First-principles data

r2SCAN meta-GGA predicts that orthorhombic OsTeSe (Pmn21) (fixed FeTeSe cell) has an average nearest-neighbor distance ⟨dNN⟩ of 2.456 Å and a mean Os-site bond distance (CN = 6) of 2.483 Å. r2SCAN meta-GGA gives monoclinic Cu2CdPbS2Se2 (C2) (fixed Cu2CdGeS2Se2 cell) an average nearest-neighbor distance ⟨dNN⟩ of 2.316 Å and a mean Pb-site bond distance (CN = 4) of 2.570 Å. r2SCAN meta-GGA predicts that thortveitite-type Sc2Ge2O7 (ε_biax = +3% in the (100) plane, all other strains zero) has an average nearest-neighbor distance ⟨dNN⟩ of 1.830 Å, a min. Sc–1NN distance of 2.115 Å and a maximum distance from Sc to its first-shell neighbors of 2.217 Å. HSE06 hybrid DFT predicts that Rb2AuH5 (I4mm) (+3.6% biaxial strain in the (001) plane, other dimensions held) has an average nearest-neighbor distance ⟨dNN⟩ of 2.043 Å, a min. Rb–1NN distance of 3.116 Å and a maximum distance from Rb to its first-shell neighbors of 3.249 Å. r2SCAN meta-GGA predicts that tetragonal Ta2IrPtCu2Al2 (P-4m2) (fixed Zr2IrPtCu2Al2 cell) has an average nearest-neighbor distance ⟨dNN⟩ of 2.721 Å and a mean Ta-site bond distance (CN = 8) of 2.733 Å. r2SCAN+rVV10 gives monoclinic HfSn2Se6 (C2/m) (fixed TiSn2Se6 cell) an average nearest-neighbor distance ⟨dNN⟩ of 2.676 Å and a mean Hf-site bond distance (CN = 6) of 2.675 Å. HSE06 hybrid DFT predicts that orthorhombic BeHg3S2Se2 (Fmm2) (ε_biax = +2% in the (001) plane, all other strains zero) has an average nearest-neighbor distance ⟨dNN⟩ of 2.351 Å, a min. Be–1NN distance of 2.123 Å and a maximum distance from Be to its first-shell neighbors of 2.321 Å. r2SCAN meta-GGA gives tetragonal Li2RaPbSe4 (I-42m) (fixed Li2RaGeSe4 cell) an average nearest-neighbor distance ⟨dNN⟩ of 2.688 Å and a mean Pb-site bond distance (CN = 4) of 2.606 Å.